Q: What does HSE06, on the structure from r2SCAN, of the electrons alone, at long wavelengths give for Al2V4O9 in P-3c1?
A: The refractive index from the HSE06 hybrid functional is 2.244 and the birefringence at the HSE06 level is 0.197.